- ZrAuSn in Pnma, no. 62: DFT-PBEsol V/N 20.2 Å3/atom
- CuTa2Sb3 in P-4m2, no. 115: MACE-MPA-0 (machine-learned potential) bulk modulus B_0 146 GPa
- CrAsS4 in C2/m, no. 12, started as C2: DFT-HSE06 largest local spin magnetic moment μ_spin 2.928 Bohr magnetons
- InGa2Sc3N6 in Amm2, no. 38, +1% biaxial strain in the (001) plane: DFT-HSE06 computed lowest direct band-gap energy E_dir 1.369 eV
- RbLiHgTe2 in I-4m2, no. 119, on the lattice of CsLiHgTe2: DFT-PBEsol bulk modulus B_0 16 GPa
- Sr2IrPt3In4 in P-4m2, on the lattice of Sr2IrPt3Al4: DFT-r2SCAN bulk modulus B_0 195 GPa
- RhCo7 in Fm-3m: DFT-r2SCAN electronic density of states near the Fermi level (within about 0.2 eV) 0.725 states/eV per atom, DOS spin polarization near E_F -63.59 %, largest local spin magnetic moment μ_spin 1.988 Bohr magnetons
- HgSnSeTe in P3m1, no. 156: r2SCAN+rVV10 D_calc 6.720 g/cm^3, average nearest-neighbor distance ⟨d_NN⟩ 2.781 angstrom, a-axis length 4.290 angstrom, unit-cell parameter c 16.30 angstrom, mean radius of the first coordination shell around the mercury site 2.704 angstrom
- Pd2Cu13 in P-1, no. 2, -1.5% biaxial strain in the (001) plane: DFT-HSE06 computed band gap E_g 0.00 eV
- Li2MgI4 in Cmmm, no. 65: RS-DDH computed lowest direct band-gap energy E_dir 5.208 eV
- BaNbP2O8 in P-3m1, no. 164, +2.25% shear strain between [0001] and [1-100]: SevenNet-0 (machine-learned potential) strain-induced change in total energy 0.296 meV per atom, σ_shear 0.261 GPa
- Heusler GdAg2In: HISS net magnetic moment μ 1.81 μB per atom
- BeZnTe2 in I-42d, no. 122: MACE-MPA-0 (machine-learned potential) C44 37.84 GPa, ν_H 0.288, polycrystalline longitudinal sound velocity 4.231 km s⁻¹, isotropic aggregate V_S 2.309 km s⁻¹, Debye temperature derived from elastic moduli 258.1 K
- Cs3SbO4 in Imm2, no. 44: B1WC computed lowest direct band-gap energy E_dir 4.269 eV
- SrSnTeO6 in P312, no. 149: DFT-PBEsol (remark: without LO-TO splitting) highest-frequency Γ mode without LO–TO splitting 665 1/cm
- In2GaSe2S in P3m1: r2SCAN+D3(BJ) conduction-band effective mass 0.14 m0
- TiPtTe4 in P2/m: rev-vdW-DF2 electronic density of states near the Fermi level (within about 0.2 eV) 0.651 states/eV per atom
- PuRh3 in Pm-3m: DFT-HSE06 computed band gap E_g 0.00 eV; vs experimental value: band gap 0 eV (AuCu3 type, metallic, no gap)
- Ca2TiO4 in P4122, no. 91: DFT-HSE06 V/N 13.6 Å3/atom
- Zr2FeSi2 in C2/m, no. 12: DFT-PBEsol Debye temperature derived from elastic moduli 543.2 K
- C6H4BrNO3 in P21/c, no. 14, at 2 GPa: optB88-vdW (remark: doubtful) direction-averaged hole mass m_h (harmonic mean) 1.319 m0
- Pb6Zn2TeSSe6 in I4mm, no. 107: DFT-r2SCAN V/N 27.7 Å3/atom
- KBiSn2O6 in R3, no. 146: DFT-r2SCAN strong-absorption edge at α = 10 × 10⁴ cm⁻¹ 3.720 eV, reflectance (589 nm) 14.74 %, RI at 589 nm 2.246, k (589 nm) 0.000, RI at 193 nm 2.171, k (193 nm) 1.042
- IrAgZnGa in F-43m, no. 216: DFT (LDA) lowest zone-center optical phonon frequency (negative if imaginary) 120.7 1/cm
- Ge3SeTe2 in Pmmn, no. 59, +2% biaxial strain in the (100) plane: MACE-MPA-0 (machine-learned potential) strain-induced change in total energy 4.411 meV per atom, average in-plane stress (tensile positive) 0.746 GPa
- Cs2PbTe2 in Ibam, no. 72: AM05 (remark: doubtful: it includes the strain energy of another functional's geometry) formation enthalpy -0.92 eV/atom
- KIrTe2 in R-3m, no. 166: GW (G0W0 from HSE06) computed band gap E_g 1.73 eV
- Cs2LaYO4 in P2/m, no. 10: DFT (LDA) (remark: doubtful: it includes the strain energy of another functional's geometry) formation enthalpy -2.94 eV/atom
- LiTaRhTl in F-43m, no. 216: PET-OMat-S+D3(BJ) (machine-learned potential) bulk modulus B_0 156 GPa
- C2H10N2OSe3W in P21/c: PET-OMat-S+D3(BJ) (machine-learned potential) (remark: doubtful: it relaxed to a cell whose proportions differ from the given one's by over 8%) bulk modulus B_0 20 GPa
- TbLiS2 in R-3m, no. 166: DFT-HSE06 largest local spin magnetic moment μ_spin 5.898 Bohr magnetons
- Nb3Co2Rh in Cm, no. 8, at 6 GPa: DFT-r2SCAN longest Rh–neighbour distance in the first coordination sphere 2.882 angstrom, volume change -2.569 %